Computed values

one-shot HSE06 on r2SCAN+rVV10 orbitals and geometries gives a free-standing (-201) film of 6 cation layers cut from θ (C2/m) Al2O3 (indexed on a 11.8 × 2.9 × 5.6 Å cell, 2×1 cell, with 2 HF taken up on each face per 41 Å² cell) (remark: not checked against measurements; sensitive to the arrangement of H; the k-mesh can miss a band edge) an electron affinity (from the bulk band edge, mean of both faces) of 0.78 eV. HSE06-D3//r2SCAN+rVV10 gives RuCp2 adsorbed on bare anatase TiO2(001) (coverage 0.78 per nm², intact) (remark: not checked against measurements; the real surface's reconstruction is left out; the surface is metastable, as it has a lower form; a bond of the surface opens) an adsorption energy (negative if bound) of -1.02 eV. RPBE//rev-vdW-DF2 gives the reaction Hf(N(CH3)2)2CpN* → Hf(N(CH3)2)2(Cp)* + N* on Hf/N-terminated HfN(100) (remark: this method puts whole depositions too far uphill) a reaction energy (each species adsorbed separately) of 2.02 eV. RPBE//r2SCAN+rVV10 predicts that the reaction 1/2 N2(g) → N(surface) on initially clean W(110) after adsorption of 3.5 N atoms per nm² (0.85 nm² cell) (remark: r2SCAN+rVV10 missed its lab check) has a mean reaction energy (from zero up to this coverage) of -1.66 eV and a mean reaction energy (from 1.2 per nm² up to this coverage) of -1.71 eV. r2SCAN on r2SCAN+rVV10 geometries gives an F atom (bonded to C, and to Al of the surface; F-C 1.50 Å, F-surface Al 1.95 Å) of intact adsorbed hexafluoroacetylacetone (enol) on bare, unpassivated (10-10) AlN (coverage 1.08 per nm²) (remark: at best metastable, as a reacted form is lower) a Bader charge of F (ground state) of -0.69 e, a Bader charge of F (with the core hole, counting its charge) of -0.01 e and an adsorbate's gain of Bader electrons with the core hole (which overstates the charge transfer) of 0.15. HSE06-D3(BJ)//r2SCAN+rVV10 with a ωB97M-V cluster correction predicts that the etch step (*O)2SiF2 + HCl(g) → (*O)SiClF2 + *OH (HCl breaking the Si-O back bond; once the site has reacted with 1 HF) on a-SiO2 with 4.1 F atoms/nm² (at the Si that starts bonded to F at 1.56, F at 1.57, O at 1.60 and O at 1.60 Å, whose 1.60 Å bond breaks, 1.45 nm² cell) (remark: not checked against measurements; one patch of a glass that a learned potential made; one site of one small amorphous model; the surface is metastable, as it has a lower form) has an adsorption energy before reaction (negative if bound) of -0.26 eV and a reaction energy (from the separated reactants to the product) of 0.18 eV. harmonic transition-state theory on rev-vdW-DF2 predicts that the reaction SiH3Cl* → SiH3* + Cl* on Si-terminated TaSi2(10-12) precovered with 7.9 Br per nm² (1.53 nm² cell) (remark: this method missed its lab check on clean surfaces' barriers; the surface itself rearranges; the layer rearranges into a lower form than its reference; an adsorbed state may be short-lived; the layer has a lower arrangement that the search missed; the layer rearranges into a higher form than its reference, and a lower one may exist; may include a further rebuilding of the surface) has a log10 of the backward rate constant in s⁻¹ (300 °C, per site at unit coverages) of 7.1. RPBE gives Ru solute occupying a host-atom site in the Σ5 (210)/[001] symmetric tilt GB of fcc Cu (one Ru atom per 0.14 nm² of boundary, pulled along its normal at 0 K with the lateral lattice held, 30-site bicrystal 3.6 Å across at its narrowest with boundaries 12 Å apart) (remark: not checked against measurements; usually a few % past an instability) an ideal tensile strength (the highest normal stress) of 17.0 GPa.